DFT results

SevenNet-l3i5 (machine-learned potential) gives a neutral O vacancy (4-fold site) in Hf3TiO8 (I-42m) (24-atom cell, from the pure elements) a defect formation enthalpy ΔH_f of 5.70 eV.

PBE gives a (100) slab of cadmium metastannate (No. 12) (17.4 Å film) an IP of 6.82 eV.

vdW-DF-cx predicts that the (100) surface of Mg4ZnS5 (C2/m) (10.6 Å film) has an electron affinity of 3.53 eV.

r2SCAN predicts that a (001) slab of NaCl-type ytterbium(II) sulfide (8.5 Å film) (remark: 4f levels left out) has an electron affinity of 2.30 eV.

MACE-MPA-0 (machine-learned potential) predicts that Al on the Si site in titanium tantalum silicide TiTaSi2 (No. 71) (under +1% of biaxial strain in the (010) plane (on the ordered crystal's own axes), 1 in 16) has a substitution energy E_sub of 0.06 eV.

PBE+D3(BJ) gives a (010) slab of indium aluminum phosphide InAlP2 (No. 8) (4.0 Å film) a calculated band-gap energy of 2.14 eV. As measured, Al0.5In0.5P (alloy, F-43m) has a smallest direct gap of 2.61 eV (film, 6e+17 carriers per cm³, p-type cladding layer in laser structure, photoreflectance).

LDA gives the lead titanium tin oxide Pb2TiSnO6 (No. 38) a CBM effective mass of 0.42 m_e.

PBEsol gives a (11-20) slab of CuPt-ordered GaAlAs2 (10.0 Å film) an IP of 5.14 eV.